Simulation summary

Calculations on Ge2PbSe3 (P-3m1) with PET-MAD-S 1.6 (machine-learned potential) yield a VRH shear modulus G of 32.20 GPa, a Young's modulus (Voigt–Reuss–Hill average) of 80.92 GPa, a stiffness matrix element C11 of 96.06 GPa, a stiffness matrix element C12 of 27.69 GPa, a stiffness matrix element C13 of 41.81 GPa and a stiffness matrix element C33 of 83.91 GPa.